Calculated properties

1. ζ-Nb4C3: r2SCAN (remark: doubtful) lattice constant c 30.49 Å; vs measured: a = 3.14, c = 30.1 Å (laitakarite type)
2. CdHgOTe in I212121, orthorhombic, (1,1) superlattice: r2SCAN (remark: doubtful: two programs disagree under PBEsol) lattice constant c 11.49 Å
3. HfS2 in P63/mmc: r2SCAN+D3(BJ) (remark: doubtful) lattice constant c 12.40 Å